TaCa2Li3S6 (space group C2/m) | r²SCAN + SOC | spin-splitting energy ΔE (VB): 0.00 meV | VB spin-splitting coefficient α: 0.00 eV Å | spin-splitting energy ΔE (CB): 0.00 meV | spin-splitting parameter α of the conduction band: 0.00 eV Å
Ag2AuAsS4 (space group I-4) | r²SCAN + SOC | spin-splitting energy ΔE (VB): 0.00 meV | VB spin-splitting coefficient α: 0.15 eV Å | spin-splitting energy ΔE (CB): 10 meV | spin-splitting parameter α of the conduction band: 0.86 eV Å
ordered K1.5Na0.5Te (space group Ibam) | r²SCAN + SOC | spin-splitting energy ΔE (VB): 0.00 meV | VB spin-splitting coefficient α: 0.00 eV Å | spin-splitting energy ΔE (CB): 0.00 meV | spin-splitting parameter α of the conduction band: 0.00 eV Å
MgAl2Se4 (space group P-42m) | r²SCAN + SOC | spin-splitting energy ΔE (VB): 0.00 meV | spin-splitting energy ΔE (CB): 0.00 meV
Bi8La10O27 (space group P1) | r²SCAN + SOC | spin-splitting energy ΔE (VB): 23 meV | VB spin-splitting coefficient α: 0.35 eV Å | spin-splitting energy ΔE (CB): 96 meV | spin-splitting parameter α of the conduction band: 0.90 eV Å
potassium hexafluorostannate (K2SnF6) (space group P-3m1) | r²SCAN + SOC | spin-splitting energy ΔE (VB): 0.00 meV | VB spin-splitting coefficient α: 0.00 eV Å | spin-splitting energy ΔE (CB): 0.00 meV | spin-splitting parameter α of the conduction band: 0.00 eV Å
CdSrGeSe4 (space group Ama2) | r²SCAN + SOC | spin-splitting energy ΔE (VB): 0.00 meV | VB spin-splitting coefficient α: 0.10 eV Å | spin-splitting energy ΔE (CB): 0.00 meV
Al7GaLa8O24 (space group Pm-3m) | r²SCAN + SOC | spin-splitting energy ΔE (VB): 0.00 meV | VB spin-splitting coefficient α: 0.00 eV Å | spin-splitting energy ΔE (CB): 0.00 meV | spin-splitting parameter α of the conduction band: 0.00 eV Å
LaTlSiSe4 (space group P21) | r²SCAN + SOC | spin-splitting energy ΔE (VB): 8 meV | VB spin-splitting coefficient α: 0.11 eV Å | spin-splitting energy ΔE (CB): 8 meV | spin-splitting parameter α of the conduction band: 0.07 eV Å
C2H6BaN4O5 (space group P21/c) | r²SCAN + SOC | spin-splitting energy ΔE (VB): 0.00 meV | VB spin-splitting coefficient α: 0.00 eV Å | spin-splitting energy ΔE (CB): 0.00 meV | spin-splitting parameter α of the conduction band: 0.00 eV Å
TiSr2K4P4 (space group Cc) | r²SCAN + SOC | spin-splitting energy ΔE (VB): 0.00 meV | spin-splitting energy ΔE (CB): 1 meV
C17H12Mn2O5 (space group Pmn21) | r²SCAN + SOC | spin-splitting energy ΔE (VB): 0.00 meV | spin-splitting energy ΔE (CB): 0.00 meV
ZnKSF (space group P63mc) | r²SCAN + SOC | spin-splitting energy ΔE (VB): 0.00 meV | spin-splitting energy ΔE (CB): 0.00 meV
La2BaSe4 (space group I-42d) | r²SCAN + SOC | spin-splitting energy ΔE (VB): 0.00 meV | spin-splitting energy ΔE (CB): 0.00 meV
C13H15ClO7 (space group P1) | r²SCAN + SOC | spin-splitting energy ΔE (VB): 0.00 meV | spin-splitting energy ΔE (CB): 0.00 meV
Ag3AsSe4 (space group Pmn21) | r²SCAN + SOC | spin-splitting energy ΔE (VB): 4 meV | spin-splitting energy ΔE (CB): 0.00 meV | spin-splitting parameter α of the conduction band: 0.08 eV Å